First-principles data

NaCd2InSe4 [I-42m] / PET-MAD-S 1.6 (machine-learned potential) / ΔE_f -0.87 eV per atom
Ga2PAs [P21/m] / PET-OMAD-S (machine-learned potential) / ΔE_f -0.22 eV per atom
MgHgSi2P4 [I-4] / DFT-PBEsol / ΔE_f -0.27 eV per atom
NbCoPtSi2 [I-4m2] / DFT-PBEsol / ΔE_f -0.57 eV per atom
Mg2Si2Bi3Sb [C2] / DFT-PBEsol / ΔE_f 0.12 eV per atom
NaAuTe [P6_3mc] / DFT-PBEsol / ΔE_f -0.48 eV per atom
GdIr [P6_3/mmc] / DFT-PBEsol / ΔE_f -0.65 eV per atom
LaPtSb [P3m1] / DFT-PBEsol / ΔE_f -1.16 eV per atom